At the PBE level, GaAlO3 (space group R-3) (+2.4% uniaxial strain along [0001]) shows an average strain perpendicular to the loading direction of -0.458 %.
At the PBE level, RbAu3Se2 (space group P-3m1) (under uniaxial strain of -0.75% in the [0001] direction) shows an average strain perpendicular to the loading direction of 0.234 %.
At the PBEsol level, Sc2GaAlS6 (space group R3) (under uniaxial strain of +2% in the [0001] direction) shows an average strain perpendicular to the loading direction of -0.547 %.
According to PBEsol, Na5LiSe6 (space group P-62m) (under uniaxial strain of -0.8% in the [001] direction) has an average strain perpendicular to the loading direction of 0.196 %.
According to PBE, Lu (space group P63/mmc) (-2.25% uniaxial strain along [0001]) has an average strain perpendicular to the loading direction of 0.404 %.
At the PBE+D3(BJ) level, Pt2SnTe6 (space group P-3m1) (under uniaxial strain of -2% in the [1-100] direction) shows an average strain perpendicular to the loading direction of 0.741 %.
According to PBE, double perovskite La2CrFeO6 (space group R-3) (-1% uniaxial strain along [0001]) (remark: not the ground state) has an average strain perpendicular to the loading direction of 0.265 %.
At the PBEsol level, In5P3As2 (space group R3m) (+0.5% uniaxial strain along [0001]) shows an average strain perpendicular to the loading direction of -0.111 %.